DFT results

crystal  space group  functional  result
SrFeCoGe2  I-4m2  r2SCAN  atomic volume 18 Å³/atom
Sc2ZrRu3Si3  Amm2  r2SCAN  44 component of the elastic stiffness tensor in Voigt notation 110 GPa; 55 component of the elastic stiffness tensor in Voigt notation 133 GPa; 66 component of the elastic stiffness tensor in Voigt notation 132 GPa